First-principles data

At the DFT (r2SCAN) level, CuAu2 in C2/m shows an electrons per atom (filled shells, Cu 3d) of 9.8, a band centre from the Fermi level (filled shells, Cu 3d) of -2.54 eV, an electrons per atom (filled shells, Au 5d) of 9.8 and a band centre from the Fermi level (filled shells, Au 5d) of -4.54 eV. At the DFT (r2SCAN) level, Pd₇MgSb₂As₂ in #139 shows an electrons per atom (filled shells, Pd 4d) of 9.3, a band centre from the Fermi level (filled shells, Pd 4d) of -3.14 eV, an electrons per atom (filled shells, Sb 5s) of 1.8, a band centre from the Fermi level (filled shells, Sb 5s) of -9.20 eV, an electrons per atom (filled shells, Sb 5p) of 3.1 and a band centre from the Fermi level (filled shells, Sb 5p) of -3.19 eV.